1. initially bare tetragonal SrTiO3(001), TiO2-ended, after adsorbing 14.9 HCl per nm², 1.21 nm² cell: r2SCAN+rVV10 (remark: a rebuilt layer, which a real surface needn't reach) number of back bonds broken in the simulation cell 56
2. initially bare Si(100), with buckled dimers (p(2×2)), after adsorbing 3.4 N per nm², 1.18 nm² cell: r2SCAN+rVV10 (remark: a rebuilt layer, which a real surface needn't reach) number of back bonds broken in the simulation cell 6
3. diamond(100)-(2×1), with one H on each dimer atom, after replacing 7.9 H per nm² by Cl, 1.01 nm² cell: r2SCAN+rVV10 number of back bonds broken in the simulation cell 0
4. F/Ag(111) with 4.6 F atoms nm⁻² adsorbed on the originally clean surface, 0.86 nm² cell: r2SCAN+rVV10 number of back bonds broken in the simulation cell 0
5. Cl/Au(111) with 1.1 Cl atoms nm⁻² adsorbed on the originally clean surface, 0.87 nm² cell: r2SCAN+rVV10 number of back bonds broken in the simulation cell 0